## HfC [P63/mmc], (0001) surface, 11.6 Å film
DFT (PBE) results
mean NN distance: 2.223 Å
z_max − z_min of the slab's atomic positions: 9.129 Å
smallest interatomic separation: 2.223 Å

## Zn4S3Se [Cm], (010) surface, 3.8 Å film
PBE0@PBE results
theoretical energy band gap: 4.91 eV